Calculated properties

An O atom (bonded to 3 In and 1 Zn at 2.10 to 2.28 Å) (the lower in coupling of 2 such) in amorphous In-Zn oxide (In:Zn = 1:1) (defect-free, quenched sample 1) was studied in HSE06 on r²SCAN geometries (remark: such values missed their lab check; a learned potential made the glass; the sign means little, as η is near 1), where its nuclear quadrupole coupling constant C_Q of ¹⁷O equals -2.35 MHz.
Within HSE06 on r²SCAN geometries, an O atom (bonded to 1 In and 3 Zn; 3.82 Å from the defect) at an O vacancy holding one H (charge +1; as H on metal; the missing O was bonded to 1 In and 3 Zn; nearest metals Zn at 1.9 Å, Zn at 2.0 Å, In at 2.4 Å, Zn at 2.8 Å and Zn at 3.1 Å) in amorphous oxide of In and Zn in the atomic ratio 1:5 (remark: such values missed their lab check; a learned potential made the glass) is found to have a nuclear quadrupole coupling constant C_Q of ¹⁷O of -2.79 MHz.
Within DFT (r2SCAN), an O atom (bonded to 3 In and 1 Zn; 3.99 Å from the defect) at interstitial H (charge -1; as a hydroxyl; nearest metals In at 2.6 Å, Zn at 2.7 Å, In at 2.7 Å, Ga at 3.0 Å and Ga at 3.1 Å) in a-InGaZnO₄ at a low density of 4.75 g/cm³ (remark: such values missed their lab check; a learned potential made the glass; metals trap two of the electrons, and in HSE06 such forms are almost never as stable as charge +1) is found to have a nuclear quadrupole coupling constant C_Q of ¹⁷O of 2.91 MHz and an EFG asymmetry parameter η of 0.74.
Within DFT (r2SCAN), an O atom (bonded to 1 In and 3 Zn; 3.23 Å from the defect) at interstitial H (charge -1; as H on metal; nearest metals Zn at 1.7 Å, Zn at 1.7 Å, Zn at 2.9 Å, In at 2.9 Å and Zn at 3.1 Å) in amorphous oxide of In and Zn in the atomic ratio 1:3 (remark: such values missed their lab check; a learned potential made the glass; usually not the lowest form at this charge) is found to have a nuclear quadrupole coupling constant C_Q of ¹⁷O of 4.50 MHz and an EFG asymmetry parameter η of 0.55.
Within LAK on r²SCAN geometries, an O atom (bonded to 3 Ga; 2.53 Å from the defect) at an O vacancy (charge +2; the missing O was bonded to 3 Ga; nearest metals Ga at 2.4 Å, Ga at 2.5 Å, Ga at 2.6 Å, Ga at 3.5 Å and Ga at 3.5 Å) in amorphous Ga₂O₃ (a-Ga₂O₃) (remark: such values missed their lab check; a learned potential made the glass; includes a lasting rearrangement of the glass) is found to have a nuclear quadrupole coupling constant C_Q of ¹⁷O of 5.83 MHz.
An O atom (bonded to 1 Ga and 2 Zn at 1.83 to 2.00 Å) in amorphous oxide of Ga and Zn in the atomic ratio 1:5 (defect-free, quenched sample 2) was studied in r²SCAN with semicore states (remark: such values missed their lab check; a learned potential made the glass), where its nuclear quadrupole coupling constant C_Q of ¹⁷O equals 4.92 MHz.
An O atom (bonded to 2 Ga and 1 Zn; 3.02 Å from the defect) at interstitial H (charge -1; as a hydroxyl; nearest metals Ga at 2.6 Å, Zn at 2.7 Å, Ga at 3.1 Å, Ga at 3.2 Å and Ga at 3.3 Å) in amorphous oxide of Ga and Zn in the atomic ratio 5:1 was studied in LAK on r²SCAN geometries (remark: such values missed their lab check; a learned potential made the glass; metals trap two of the electrons, and in HSE06 such forms are almost never as stable as charge +1; includes a lasting rearrangement of the glass), where its nuclear quadrupole coupling constant C_Q of ¹⁷O equals 4.23 MHz.
Within DFT (r2SCAN), an O atom (bonded to 3 In and 1 Ga at 1.88 to 2.36 Å) in amorphous indium gallium zinc oxide with an atomic ratio of In:Ga:Zn = 1:1:2 (defect-free, quenched sample 2) (remark: such values missed their lab check; a learned potential made the glass) is found to have a nuclear quadrupole coupling constant C_Q of ¹⁷O of 1.63 MHz and an EFG asymmetry parameter η of 0.58.
An O atom (bonded to 1 In, 1 Ga and 2 Zn; 3.24 Å from the defect) at interstitial H (charge +1; as a hydroxyl; nearest metals Zn at 2.3 Å, Ga at 2.4 Å, Ga at 2.7 Å, Zn at 2.8 Å and Zn at 3.2 Å) in amorphous indium gallium zinc oxide with an atomic ratio of In:Ga:Zn = 1:1:4 was studied in HSE06 on r²SCAN geometries (remark: such values missed their lab check; a learned potential made the glass; includes a lasting rearrangement of the glass), where its nuclear quadrupole coupling constant C_Q of ¹⁷O equals 2.28 MHz.
Within DFT (r2SCAN), an O atom (bonded to 1 In, 1 Ga and 1 Zn; 2.77 Å from the defect) at an O vacancy (charge 0; the missing O was bonded to 3 In and 1 Ga; nearest metals In at 1.8 Å, Ga at 1.9 Å, In at 2.6 Å, In at 3.4 Å and In at 3.6 Å) in amorphous In-Ga-Zn oxide (In:Ga:Zn = 2:1:1) (remark: such values missed their lab check; a learned potential made the glass) is found to have a nuclear quadrupole coupling constant C_Q of ¹⁷O of 4.84 MHz and an EFG asymmetry parameter η of 0.48.
Within HSE06 on r²SCAN geometries, an O atom (bonded to 1 Ga and 2 Zn; 4.00 Å from the defect) at an O vacancy (charge +2; the missing O was bonded to 3 In; nearest metals In at 2.2 Å, In at 2.9 Å, In at 3.0 Å, Zn at 3.1 Å and Ga at 3.6 Å) in amorphous indium gallium zinc oxide with an atomic ratio of In:Ga:Zn = 2:1:2 (remark: such values missed their lab check; a learned potential made the glass) is found to have a nuclear quadrupole coupling constant C_Q of ¹⁷O of 5.05 MHz.
An O atom (bonded to 1 In, 1 Ga and 2 Zn; 3.72 Å from the defect) at interstitial H (charge +1; as a hydroxyl; nearest metals Ga at 2.4 Å, Zn at 2.5 Å, Ga at 2.5 Å, Ga at 2.8 Å and In at 2.9 Å) in amorphous indium gallium zinc oxide with an atomic ratio of In:Ga:Zn = 2:2:1 was studied in HSE06 on r²SCAN geometries (remark: such values missed their lab check; a learned potential made the glass; includes a lasting rearrangement of the glass; the sign means little, as η is near 1), where its nuclear quadrupole coupling constant C_Q of ¹⁷O equals -1.55 MHz.
An O atom (bonded to 4 In at 2.18 to 2.21 Å) in amorphous indium gallium zinc oxide with an atomic ratio of In:Ga:Zn = 4:2:3 (defect-free, quenched sample 4) was studied in DFT (r2SCAN) (remark: such values missed their lab check; a learned potential made the glass), where its nuclear quadrupole coupling constant C_Q of ¹⁷O equals 1.48 MHz and its EFG asymmetry parameter η equals 0.89.
Within DFT (r2SCAN), an O atom (bonded to 1 In and 2 Ga at 1.90 to 2.12 Å) in amorphous In-Ga oxide (In:Ga = 3:1) (defect-free, quenched sample 1) (remark: such values missed their lab check; a learned potential made the glass) is found to have a nuclear quadrupole coupling constant C_Q of ¹⁷O of 4.69 MHz and an EFG asymmetry parameter η of 0.49.
Within LAK on r²SCAN geometries, an O atom (bonded to 3 In and 1 Ga; 3.71 Å from the defect) at interstitial H (charge -1; as a hydroxyl; nearest metals Zn at 2.6 Å, Ga at 2.6 Å, In at 2.8 Å, Ga at 2.9 Å and Zn at 3.3 Å) in amorphous indium gallium zinc oxide with an atomic ratio of In:Ga:Zn = 3:2:1 (remark: such values missed their lab check; a learned potential made the glass; metals trap two of the electrons, and in HSE06 such forms are almost never as stable as charge +1; includes a lasting rearrangement of the glass) is found to have a nuclear quadrupole coupling constant C_Q of ¹⁷O of -1.38 MHz.
Within HSE06 on r²SCAN geometries, an O atom (bonded to 1 In, 1 Ga and 1 Zn; 3.99 Å from the defect) at interstitial H (charge +1; as a hydroxyl; nearest metals Ga at 2.3 Å, Zn at 2.7 Å, In at 2.7 Å, Ga at 2.9 Å and In at 2.9 Å) in amorphous indium gallium zinc oxide with an atomic ratio of In:Ga:Zn = 1:3:2 (remark: such values missed their lab check; a learned potential made the glass) is found to have a nuclear quadrupole coupling constant C_Q of ¹⁷O of 5.17 MHz.
An O atom (bonded to 3 In and 1 Zn; to 3 In without the defect; 3.58 Å from the defect) at an O vacancy (charge +2; the missing O was bonded to 3 In; nearest metals In at 2.2 Å, In at 2.2 Å, In at 2.8 Å, In at 3.3 Å and In at 3.6 Å) in amorphous oxide of In and Zn in the atomic ratio 2:1 was studied in HSE06 on r²SCAN geometries (remark: such values missed their lab check; a learned potential made the glass; includes a lasting rearrangement of the glass), where its nuclear quadrupole coupling constant C_Q of ¹⁷O equals -2.84 MHz.
An O atom (bonded to 1 In and 2 Ga; 3.52 Å from the defect) at an O vacancy (charge 0; the missing O was bonded to 1 In, 1 Ga and 1 Zn; nearest metals Ga at 1.6 Å, Zn at 1.8 Å, In at 2.0 Å, Zn at 3.4 Å and Ga at 3.5 Å) in amorphous indium gallium zinc oxide with an atomic ratio of In:Ga:Zn = 1:2:1 was studied in LAK on r²SCAN geometries (remark: such values missed their lab check; a learned potential made the glass), where its nuclear quadrupole coupling constant C_Q of ¹⁷O equals 4.88 MHz.
Within LAK on r²SCAN geometries, an O atom (bonded to 1 In and 2 Ga; 3.36 Å from the defect) at interstitial H (charge +1; as a hydroxyl; nearest metals In at 2.6 Å, In at 2.7 Å, Ga at 2.8 Å, In at 2.8 Å and Ga at 2.9 Å) in amorphous oxide of In and Ga in the atomic ratio 1:1 (remark: such values missed their lab check; a learned potential made the glass) is found to have a nuclear quadrupole coupling constant C_Q of ¹⁷O of 5.51 MHz.
Within HSE06 on r²SCAN geometries, an O atom (neighbours Ga at 1.85 Å (which has 4 O), Ga at 1.87 Å (4 O), Zn at 1.97 Å (5 O); 2.51 Å from the defect) at interstitial H (charge -1; as H on metal; nearest metals Ga at 1.6 Å, Zn at 2.5 Å, Ga at 2.7 Å, In at 2.9 Å and In at 3.3 Å) in amorphous indium gallium zinc oxide with an atomic ratio of In:Ga:Zn = 1:4:1 (remark: such values missed their lab check; a learned potential made the glass; usually not the lowest form at this charge) is found to have a nuclear quadrupole coupling constant C_Q of ¹⁷O of 5.69 MHz and an EFG asymmetry parameter η of 0.41.
An O atom (bonded to 2 Ga and 1 Zn at 1.81 to 1.95 Å) in amorphous indium gallium zinc oxide with an atomic ratio of In:Ga:Zn = 4:1:1 (defect-free, quenched sample 2) was studied in HSE06 on r²SCAN geometries (remark: such values missed their lab check; a learned potential made the glass), where its nuclear quadrupole coupling constant C_Q of ¹⁷O equals 5.56 MHz.
An O atom (bonded to 3 In at 2.04 to 2.19 Å) in amorphous indium gallium zinc oxide with an atomic ratio of In:Ga:Zn = 3:1:2 (defect-free, quenched sample 7) was studied in LAK on r²SCAN geometries (remark: such values missed their lab check; a learned potential made the glass), where its nuclear quadrupole coupling constant C_Q of ¹⁷O equals 2.29 MHz.
An O atom (bonded to 2 In and 2 Zn; 2.80 Å from the defect) at an O vacancy (charge +2; the missing O was bonded to 4 In; nearest metals In at 2.4 Å, In at 2.4 Å, In at 2.5 Å, In at 2.7 Å and Zn at 3.0 Å) in amorphous oxide of In and Zn in the atomic ratio 1:2 was studied in DFT (r2SCAN) (remark: such values missed their lab check; a learned potential made the glass; the structure isn't a minimum in HSE06), where its nuclear quadrupole coupling constant C_Q of ¹⁷O equals 2.85 MHz and its EFG asymmetry parameter η equals 0.47.
An O atom (bonded to 2 In and 1 Ga; 3.47 Å from the defect) at an O vacancy (charge 0; the missing O was bonded to 2 In, 1 Ga and 1 Zn; nearest metals In at 1.6 Å, In at 2.0 Å, Zn at 2.5 Å, Ga at 2.8 Å and Zn at 3.6 Å) in amorphous indium gallium zinc oxide with an atomic ratio of In:Ga:Zn = 5:1:3 was studied in HSE06 on r²SCAN geometries (remark: such values missed their lab check; a learned potential made the glass), where its nuclear quadrupole coupling constant C_Q of ¹⁷O equals 5.43 MHz.